Mg2Zn3Te5 in I-4m2, +1.5% uniaxial strain along [110], other dimensions held; LDA; energy relative to the unstrained structure 1.298 meV per atom; longitudinal stress in uniaxial tension (+) or compression (−) 0.922 GPa
Ga4 Mn1 Re3 Si4 in I4mm, tetragonal, +3% uniaxial strain along [110]; PET-MAD-S 1.6 (machine-learned potential); energy relative to the unstrained structure 10.31 meV per atom; longitudinal stress in uniaxial tension (+) or compression (−) 8.325 GPa
Cl4 Cs2 Yb1 in I4/mmm, tetragonal, +0.75% biaxial strain in the (001) plane; LDA; energy relative to the unstrained structure 0.663 meV per atom; half-trace of the in-plane stress tensor (compression negative) 0.439 GPa
Ba1 Mg1 O1 Po1 in P6₃mc, hexagonal, +3% biaxial strain in the (0001) plane, other dimensions held; PET-MAD-S 1.6 (machine-learned potential); energy relative to the unstrained structure 16.03 meV per atom; half-trace of the in-plane stress tensor (compression negative) 2.841 GPa
Cl2 Cu1 K1 in R3̄m, rhombohedral, +1% biaxial strain in the (0001) plane; SevenNet-l3i5 (machine-learned potential); energy relative to the unstrained structure 0.160 meV per atom; half-trace of the in-plane stress tensor (compression negative) 0.067 GPa
As3 Ga3 In1 P1 in R3m, rhombohedral, +2% uniaxial strain along [1-100]; r²SCAN; energy relative to the unstrained structure 3.168 meV per atom; longitudinal stress in uniaxial tension (+) or compression (−) 2.158 GPa
Al1 P1 in P4₂/mnm, tetragonal, -3% biaxial strain in the (100) plane; GGA-PBEsol; energy relative to the unstrained structure 10.91 meV per atom; half-trace of the in-plane stress tensor (compression negative) -2.623 GPa
wurtzite GaP in P6₃mc, hexagonal, -1.5% biaxial strain in the (10-10) plane; optB88-vdW; energy relative to the unstrained structure 5.413 meV per atom; half-trace of the in-plane stress tensor (compression negative) -2.729 GPa